DFT results

* underdense amorphous InGaZnO4 of density 5.53 g/cm³, In atom (bonded to 6 O at 2.09 to 2.59 Å), defect-free, quenched sample 4: LAK on r2SCAN geometries (remark: such values missed their lab check, which had only other elements; a learned potential made the glass) quadrupole coupling C_Q of ¹¹⁵In -188 MHz